{"compound": "Cs3LiBr4", "space_group": "Pm-3m", "method": "AM05", "remark": "doubtful: the cell and its end members may not have kept one structure", "enthalpy of mixing ΔH_mix from the Fm3̄m end members LiBr and CsBr [meV atom⁻¹]": 145.9}
{"compound": "CsLi₃Br₄", "space_group": "Pm3̄m, cubic", "method": "GGA-PBEsol", "remark": "doubtful: the cell and its end members may not have kept one structure", "enthalpy of mixing ΔH_mix from the Fm3̄m end members LiBr and CsBr [meV atom⁻¹]": 301.0}